First-principles data

r2SCAN+U gives tetragonal strontium manganese chloride SrMnCl4 (space group I4_1/a, No. 88) a magnetic moment of 0.0 μB per atom. DFT-PBEsol predicts that tetragonal intermetallic TiNb4 (space group I4/m, No. 87) has a magnetic moment of 0.0 μB per atom. DFT-r2SCAN predicts that tetragonal BO4W (space group I4_1/amd, No. 141) has a magnetic moment of 0.0 μB per atom. DFT-r2SCAN predicts that cubic titanium nickel arsenide TiNiAs (space group F-43m, No. 216) has a magnetic moment of 0.0 μB per atom. r2SCAN+U predicts that NaMnCl3 (space group R-3) (remark: the magnetic order is undecided) has a magnetic moment of 0.0 μB per atom. r2SCAN+U gives tetragonal strontium manganese oxide SrMnO2 (space group I-42d, No. 122) a magnetic moment of 0.0 μB per atom. DFT-r2SCAN gives triclinic praseodymium nickel gallium oxide Pr2NiGaO6 (space group P-1, No. 2) (remark: 4f moments left out) a magnetic moment of 0.0 μB per atom. r2SCAN+rVV10 predicts that tetragonal HNaSe2V2 (space group P4/mmm, No. 123) has a magnetic moment of 0.0 μB per atom.